We ran PET-MAD-S 1.6 (machine-learned potential) on Ga5N2PSb2 in R3m and found that its average volume per atom is 19 Å³ per atom.